Simulation summary

AuScSn2O6 [Pmm2] by PET-MAD-S 1.6 (machine-learned potential) -> cell volume per atom 13.4 A^3/atom
In$_{2}$MnSnTe$_{4}$ [I-42m, tetragonal], (001) biaxial strain, ε = +1.6% by MACE-MPA-0 (machine-learned potential) -> strain-induced change in total energy 1.216 meV per atom, mean in-plane normal stress in the tension-positive convention 0.368 GPa
SnSi$_{5}$ [P3m1, trigonal] by PBE -> E$_{f}$ 0.11 eV/atom
Pt4C [Pm-3m] by r2SCAN -> cell volume per atom 14.2 A^3/atom